First-principles data

rev-vdW-DF2 run on step Mo(CH2CHCH2)* + H* ⟶ CH3CHCH2* + Mo* on the Mo(321) slab (remark: the saddle is only one stage's, and another may be higher; DFT didn't follow the whole path) finished: molybdenum-carbon distance in the activated complex (bond being broken) = 2.40 Å, length of the forming C-H bond in the transition state = 1.54 Å, ν_imag of the transition state (magnitude, slab frozen) = 1021 cm-1, net adsorbate charge at the transition state from Bader analysis = -0.74 e, ZPE correction to the forward barrier = -0.02 eV